Simulation summary

CdZn5 (P-62m) / MS1 / theoretical band gap: 0.00 eV
C2Cl4N3P (Cmcm), +1.5% biaxial strain in the (010) plane, other dimensions held / HSE06+D3 / theoretical band gap: 4.98 eV
CaBi2NbO6 (R3) / MVS / theoretical band gap: 0.00 eV
Ba2AuAg3Ge4 (P-4m2), at 3 GPa / r2SCAN meta-GGA / theoretical band gap: 0.00 eV
Bi2Sb4SeTe8 (P3m1) / PBE0 / theoretical band gap: 1.00 eV
Hf5ZrMnCd5 (Imm2) / r2SCAN meta-GGA / theoretical band gap: 0.00 eV
C14H20CuF12N2O2 (P2/c) / GW (G0W0 from r2SCAN) / theoretical band gap: 5.13 eV
Ga3Al3Sb2PAs3 (Cm), +1.5% uniaxial strain along [100] / HSE06 hybrid DFT / theoretical band gap: 1.55 eV